## Cl-doped Ir(111)/bilayer graphene coincidence interface, interfacial area of 0.83 nm² per solute, 13:16 surface-cell matching, rotated 13.9°, strains of -0.5% and -0.5% applied to the graphene
r²SCAN+rVV10 results
remark: not checked against measurements; an idealized interface, with no sites tried inside the graphene
surface segregation energy, substitutional solute in bulk Ir to the Ir fracture surface, negative if bound: -6.38 eV

## a-InGaZnO$_{4}$ (cooling rate 3 K/ps), O atom (of a hydroxyl; neighbours Zn at 2.02 Å (which has 4 O), Ga at 2.16 Å (5 O), In at 2.32 Å (6 O); H at 0.991 Å; 0.99 Å from the defect) at interstitial H (charge +1; as a hydroxyl; nearest metals Zn at 2.4 Å, Zn at 2.5 Å, In at 2.6 Å, Ga at 2.9 Å and In at 3.0 Å)
r²SCAN ΔSCF results
remark: a learned potential made the glass; includes a lasting rearrangement of the glass; without the cell's charged background, about 0.2 eV higher per unit of positive charge
O 1s core-level binding energy shift relative to the O average in the defect-free film: 1.10 eV

## methylated amorphous SiO$_{2}$ as a model for SiOCH, with 2.8 Si–CH$_{3}$ nm⁻² and 1.4 OH nm⁻², reaction O-H* + hexyne → O-(hexyne·H)* (hexyne = 3-hexyne), 1.45 nm² supercell, gas pressure 10 Pa
transition-state theory on ωB97M-V//r²SCAN+rVV10 results
remark: r2SCAN+rVV10 missed its lab check on sticking probabilities; one patch of a glass that a learned potential made; the slab may have a lower form
log₁₀ of the net reaction rate per surface site (s⁻¹) at 150 °C, side reactions ignored: -17.1
log₁₀ of the net reaction rate per surface site (s⁻¹) at 250 °C, side reactions ignored: -14.1
log₁₀ of the net reaction rate per surface site (s⁻¹) at 350 °C, side reactions ignored: -11.9
log₁₀ of the net reaction rate per surface site (s⁻¹) at 450 °C, side reactions ignored: -10.4

## gas-phase reaction In(OMe) → InH + HCHO
ωB97M(2)//PBE0-D3(BJ) results
remark: not checked against measurements
reaction enthalpy change, ΔH$_{rxn}$ (298 K): 186.8 kJ/mol

## α-Al2O3 (R-3c), C on O's site next to a vacancy of O, charge -1, spin 1/2, about C1 symmetry, nucleus: Al with 5 O at 1.85 to 1.99 Å, 3.27 Å from the atom with the most spin
r²SCAN on HSE06 geometries results
remark: the isotropic part lacks core polarization
²⁷Al isotropic hyperfine coupling constant: 204 MHz
b(²⁷Al) = (A$_{∥}$ − A$_{iso}$)/2: 11.9 MHz

## first transition state in the aqueous cleavage of the B-O bond of B(OH)2-OPO(OH)2 (a cluster model of borophosphosilicate glass) by water, 3 further explicit waters, in pure water, associative path; at this point: B-O forms
B3LYP-D4/C-PCM results
B–O distance to the leaving group: 1.424 Å
imaginary frequency magnitude: 194 cm^-1
incipient B–O bond length: 2.099 Å
angle between the forming bond and the leaving-group bond: 97 deg

## Ru (elemental ruthenium) (P6$_{3}$/mmc), free-standing wire, 0.94 nm across and running along [2$\bar{1}$$\bar{1}$0],, 14-atom repeat unit
r2SCAN results
remark: this method missed its lab check on elements' work functions; magnetic here, unlike the bulk, perhaps spuriously
workfunction ϕ: 4.60 eV

## gas-phase reaction GeCl3(NEt2) → GeCl3 + NEt2
r²SCAN-D4//PBE0-D3(BJ) results
remark: not checked against measurements
enthalpy of bond dissociation at 298 K: 263.4 kJ/mol

## BN (boron nitride) (F$\bar{4}$3m), Cl at the N position, q = +1, S = 1/2, no scattering by free electrons or holes
PBEsol (partly with r²SCAN force constants) + T-matrix and Boltzmann transport results
remark: the same calculation in r2SCAN missed its lab check on dopants that give free carriers; the defect's scattering is probably a little low; leaves out scattering by the defect's spin or reorientation; rough, as a distortion around the defect is nearly unstable; rough, as it relaxed to another structure than r2SCAN's; that move may be an artifact of one k-point
defect density threshold for 10% suppression of κ$_{ph}$ at T = 300 K: 3.3e+18 cm⁻³
defect density threshold for 50% suppression of κ$_{ph}$ at T = 300 K: 5e+19 cm⁻³

## an adlayer of HCOO on Ir(111), 1.03 nm² cell
RPBE//rev-vdW-DF2 results
ΔE$_{f}$ per adsorbate at θ = 1.0 nm⁻² (ref. H$_{2}$O(g), CH$_{4}$(g), H$_{2}$(g)): 2.03 eV
ΔE$_{f}$ per adsorbate at θ = 2.9 nm⁻² (ref. H$_{2}$O(g), CH$_{4}$(g), H$_{2}$(g)): 2.07 eV
ΔE$_{f}$ per adsorbate at θ = 4.8 nm⁻² (ref. H$_{2}$O(g), CH$_{4}$(g), H$_{2}$(g)): 2.11 eV
ΔE$_{f}$ per adsorbate at θ = 5.8 nm⁻² (ref. H$_{2}$O(g), CH$_{4}$(g), H$_{2}$(g)): 2.13 eV
ΔE$_{f}$ per adsorbate at θ = 6.8 nm⁻² (ref. H$_{2}$O(g), CH$_{4}$(g), H$_{2}$(g)): 2.16 eV
ΔE$_{f}$ per adsorbate at θ = 7.8 nm⁻² (ref. H$_{2}$O(g), CH$_{4}$(g), H$_{2}$(g)): 2.24 eV

## TiN (Fm-3m), interstitial Mo
RPBE on r²SCAN geometries results
remark: not checked against measurements
E$_{sol}$(Mo) vs. bulk Mo: 9.92 eV

## substitutional Cu on the Ta site in amorphous TaC, average over sites
r2SCAN results
remark: not checked against measurements; a learned potential made the glass; only 1 site gave a value; sites were chosen for an easy hop of the host's atom
ΔE‡ for the hop into a neighboring Ta vacancy: 1.05 eV

## shorted FeCAP made of (001)-oriented Pca21 Hf$_{0.5}$Zr$_{0.5}$O$_{2}$ and W(110) electrodes, t = 8 cation layers, ordered alloy, bcc W strained to film, monodomain, abrupt interfaces, P = 0 for cubic fluorite, +1/6 O per outermost cation at top interface, P down (away from top)
r²SCAN+rVV10 results
remark: not checked against measurements; includes any change in the interface's reconstruction
relative formation energy ΔE$_{f}$ (stoichiometric interface as zero, O$_{2}$ reservoir at 0 K, uncorrected): -4.16 eV per O added

## a-InZnO (In:Zn = 2:1), O atom (of a hydroxyl; neighbours Zn at 1.98 Å (which has 4 O), Zn at 2.15 Å (5 O), In at 2.30 Å (5 O); H at 0.968 Å; 0.97 Å from the defect) at interstitial H (charge -1; as a hydroxyl; nearest metals Zn at 2.3 Å, Zn at 2.5 Å, In at 2.7 Å, In at 2.9 Å and In at 2.9 Å)
HSE06 ΔSCF on r²SCAN geometries results
remark: a learned potential made the glass; it may ionize in a larger cell; metals trap two of the electrons, and in HSE06 such forms are almost never as stable as charge +1; includes a lasting rearrangement of the glass; without the cell's charged background, about 0.2 eV higher per unit of positive charge
O 1s core-level binding energy shift relative to the O average in the defect-free film: 1.23 eV

## an isolated pair of neutral F and Pt atoms, lowest electronic state found, positive if the Pt end is positive
scalar-relativistic r²SCAN results
electric dipole moment at an internuclear distance of 1.2 Å: -1.74 D
electric dipole moment at an internuclear distance of 1.3 Å: -0.84 D
electric dipole moment at an internuclear distance of 1.4 Å: -0.02 D
electric dipole moment at an internuclear distance of 1.5 Å: 0.74 D
electric dipole moment at an internuclear distance of 1.6 Å: 1.43 D

## amorphous Ga-Zn oxide (Ga:Zn = 1:2), O atom (bonded to 4 Zn at 1.91 to 2.07 Å), defect-free, quenched sample 1
r²SCAN with semicore states results
remark: such values missed their lab check; a learned potential made the glass
C_Q (e²qQ/h) of ¹⁷O: 2.29 MHz

## cleavage of hydrogen from surface-bound CH$_{2}$N, with HCN and H both staying adsorbed, on RuAl(100) terminated by aluminum
r²SCAN+rVV10//rev-vdW-DF2 results
remark: not checked against measurements
ΔE$_{rxn}$ (species adsorbed separately): 0.33 eV

## bare NiSi(010), in the setting Pnma, whose b is the shortest axis, C atom (bonded to O and W; one of 3 alike) of intact adsorbed W(CO)6, coverage 0.89 per nm²
RPBE ΔSCF on r²SCAN+rVV10 geometries results
remark: its lab check passed, but had no case like this; the thin slab distorts; the surface is metastable, as it has a lower form; a bond of the surface opens
binding energy E$_{b}$ of the carbon 1s level with respect to the Fermi energy after calibration to one experimental line: 285.77 eV

## AgCl (100) surface, reaction Ag* + Cl* + NH3(g) → Ag vacancy + AgCl(NH3)(g) at a top Ag atom (originally bonded to 4 Cl), 1.81 nm² supercell
RPBE//r²SCAN+rVV10 results
remark: not checked against measurements; the whole slab distorted, so it may not be the real surface
energy change of the overall reaction per etched atom: -0.15 eV

## ZnO (zinc monoxide), Cu at the Zn position, charge 0, spin 1/2, about Cs symmetry, nucleus: O with 3 Zn at 1.96 to 1.98 Å and 1 Cu at 1.99 Å, 1.99 Å from the atom with the most spin, mean of 2 alike
r²SCAN on HSE06 geometries results
remark: its structure isn't quite that of the measured centre
Voronoi atomic spin population ρ: 0.040 electrons

## gas-phase dissociative ionization e⁻ + Zn(nPr) → Zn⁺ + nPr + 2 e⁻
ωB97M-V//ωB97X-D3(BJ) results
remark: not checked against measurements
thermodynamic threshold (T = 0 K): 9.89 eV

## beta-Si3N4 (P63/m), C on Si's site, charge +1, spin 1/2, about Cs symmetry, nucleus: Si with 4 N at 1.73 Å, 1.73 Å from the atom with the most spin
r²SCAN on HSE06 geometries results
Voronoi atomic spin population ρ: 0.004 electrons

## HfZrO4 (Pc), Pt on Hf's site, net spin 0 μB at charge 0 and 1 μB at charge -1
DD-r²SCAN results
remark: the host also self-traps holes; such values missed their lab check
emission FWHM at 0 K for hole capture in charge state -1: 0.48 eV

## amorphous In-Ga-Zn-O (In:Ga:Zn = 2:2:1), In atom (bonded to 6 O; 2.63 Å from the defect) at interstitial H (charge +1; as a hydroxyl; nearest metals In at 2.3 Å, Ga at 2.6 Å, In at 2.6 Å, In at 2.7 Å and Ga at 2.9 Å)
r2SCAN results
remark: such values missed their lab check, which had only other elements; a learned potential made the glass
QCC C_Q for In-115: -195 MHz
η$_{Q}$: 0.69

## dissociative ionization of gaseous CHCl$_{2}$Br into CCl$_{2}$Br + H⁺ + 2 e⁻ by electron impact
ωB97M-V//ωB97X-D3(BJ) results
thermodynamic threshold (T = 0 K): 17.41 eV

## CaAu$_{5}$ (F$\bar{4}$3m), structure optimized with r2SCAN
PBEsol + Boltzmann transport with a constant relaxation time results
remark: the same calculation in r2SCAN missed its lab check on Hall coefficients for a constant mean free path
295 K ordinary Hall coeff. (low field, − for electrons, + for holes): -4.92 ×10⁻¹⁰ m³/C

## FeAl (iron monoaluminide) (Pm$\bar{3}$m), [001](110) slip
PBEsol on r²SCAN geometries results
remark: not checked against measurements; the true top may lie between two points
unstable stacking fault energy γ$_{usf}$ with in-plane relaxation also allowed: 837 mJ/m²

## coincidence interface of Al3Sc(111) with N-terminated wurtzite AlN(000-1), domain-matched at 4:13 surface unit cells, 13.9° twist, AlN carrying strains of 3.2% and 3.2%
r2SCAN results
remark: this method missed its lab check; an idealized interface; a lower structure may exist; depends a little on the partner's thickness
work of adhesion of the interface: 3.15 J/m2

## gaseous CH2(SiCl3)2, name: bis(trichlorosilyl)methane
binary-encounter-Bethe (BEB) theory on Hartree-Fock orbitals with an ωB97M-V threshold results
remark: not checked against measurements
σ$_{ion}$ (total, electron impact, 12 eV): 0.0652 Å²
σ$_{ion}$ (total, electron impact, 15 eV): 1.83 Å²
σ$_{ion}$ (total, electron impact, 20 eV): 7.67 Å²
σ$_{ion}$ (total, electron impact, 30 eV): 16.1 Å²
σ$_{ion}$ (total, electron impact, 50 eV): 23.1 Å²
σ$_{ion}$ (total, electron impact, 70 eV): 24.4 Å²

## an O vacancy holding two H in amorphous In-Ga oxide (In:Ga = 1:1), mean over sites
HSE06 (relaxed in HSE06) results
remark: a learned potential made the glass; not checked against measurements; a larger cell would probably lower r2SCAN's barrier at some sites
minimum single-hop activation energy for 2 M–H → H$_{2}$ (q = 0): 1.49 eV

## Al(CH$_{3}$)$_{2}$Cl on Al-terminated θ-CuAl$_{2}$(001) with 21.9 preadsorbed Cu atoms per nm², supercell area of 1.46 nm²
rev-vdW-DF2 results
remark: the surface itself rearranges; the layer rearranges into a lower form than its reference; an adsorbed state may be short-lived; it may split as it lands; the layer has a lower arrangement that the search missed; the layer is metastable
nearest-neighbour Al_ads–Cu_surf distance: 2.42 Å
nearest-neighbour C_ads–Cu_surf distance: 2.15 Å
nearest-neighbour Cl_ads–Cu_surf distance: 2.33 Å
max. Al-C bond length (adsorbate): 2.08 Å
Al–Cl bond distance in the adsorbate: 2.25 Å

## isolated neutral Zn–Y diatomic system, zero of energy at infinitely separated atoms, lowest electronic state obtained
scalar-relativistic ωB97M-V results
remark: not checked against measurements
two-body interaction energy at 1.2 Å separation: 56.32 eV
two-body interaction energy at 1.3 Å separation: 37.92 eV
two-body interaction energy at 1.4 Å separation: 25.95 eV
two-body interaction energy at 1.5 Å separation: 18.06 eV
two-body interaction energy at 1.6 Å separation: 12.72 eV
two-body interaction energy at 1.8 Å separation: 6.497 eV